First-principles data

β-iron disilicide | G₀W₀@r²SCAN | calculated excess of the least direct gap over the band gap by G0W0, before the exciton 0.01 eV
Na2CdS2 [P3m1], gap: HSE06, wavelength: 589, thickness: 500 | DFT-r2SCAN | calculated Kane energy of the transition across the least direct gap 1.76 eV
O5 Si1 W1 [Pnma] | DFT-r2SCAN | shear modulus 72 GPa | Young's modulus 188 GPa
Fe4AlSi3 [R3], (02-21) surface | DFT-r2SCAN | surface energy 2.09 J/m²